DFT results

When ordered CdSe0.25S0.75 (Pmn21, No. 31) is calculated with HSE06, the calculated band gap is 2.0 eV. When MnHfI6 (manganese hafnium iodide) (P-31c, No. 163) is calculated with HSE06, the calculated band gap is 2.8 eV. We ran r2SCAN+U on CuNbO3F (P-1) and found that its net magnetic moment is 0.0 μB/atom. We ran r2SCAN on VW3 (Fm-3m) and found that its shear modulus is 125 GPa and its Young's modulus is 329 GPa. When intermetallic HfFe6Ga6 (Immm, No. 71) is calculated with PBEsol, the mean spin polarisation of a current that phonons alone scatter is 34 %, the largest spin polarisation along any direction of a current that phonons alone scatter is 62 %, the size of the mean spin polarisation of a current that phonons alone scatter is 34 % and the phonon-limited resistivity at 300 K along the best direction is 21.47 μΩ cm. We ran a learned potential, on slabs that it relaxed and DFT didn't on intermetallic Zr2RhCu (P21/m, No. 11) and found that its mean surface energy of the equilibrium shape, from slabs that a learned potential relaxed and DFT didn't is 2.07 J/m², its share of the equilibrium shape on its main form of face, from slabs that a learned potential relaxed and DFT didn't is 15 %, its flatness of the equilibrium shape, from slabs that a learned potential relaxed and DFT didn't is 1.04, its elongation of the equilibrium shape, from slabs that a learned potential relaxed and DFT didn't is 1.05 and its sphericity of the equilibrium shape, from slabs that a learned potential relaxed and DFT didn't is 0.96. When a (215) slab of intermetallic Ti4Os5Al (P4/mmm, No. 123) is calculated with r2SCAN, the surface energy is 3.3 J/m2. We ran HSE06 on BaNd2O4 (Pnma) (remark: 4f levels left out) and found that its calculated band gap is 4.5 eV. When CsLa2CuSe4 (Cmcm) is calculated with r2SCAN, the bulk modulus is 43 GPa. We ran r2SCAN+rVV10 on KTaWO6 (potassium tantalum tungsten oxide) (Ima2, No. 46) and found that its volume is 16 Å³/atom. We ran r2SCAN on Sc3VO (scandium vanadium oxide) (P4/mmm, No. 123) and found that its largest atomic moment is 2.99 μB, its magnetisation is 0.00 T, its size of the spin polarisation at Fermi level is 0.00 % and its lead of parallel spins over the best other order is -189 meV per magnetic atom. We ran r2SCAN on BaNi2P2 (barium nickel phosphide) (I4/mmm, No. 139) and found that its formation energy is -0.9 eV/atom. When K4SnSe4 (potassium tin selenide) (Pnma, No. 62) is calculated with r2SCAN+rVV10, the shear modulus is 9 GPa and the Young's modulus is 23 GPa. When La6Ir2O (P21/c) is calculated with Meep, on r2SCAN, the wire-grid extinction ratio at 365 nm is 25.8 dB and the wire-grid transmittance at 365 nm is 65 %. When VTcAl (I4mm) is calculated with r2SCAN, the density is 6.92 g/cm³, the energy above competing phases is -29 meV/atom, the cohesive energy is 5.33 eV/atom and the states at Fermi level is 0.30 per eV per atom. When Cd1 Cu9 O26 Rb2 V6 (Pm, No. 6) is calculated with Meep, on r2SCAN+U with the gap of HSE06, the wire-grid extinction ratio at 248 nm is 13.4 dB and the wire-grid transmittance at 248 nm is 63 %.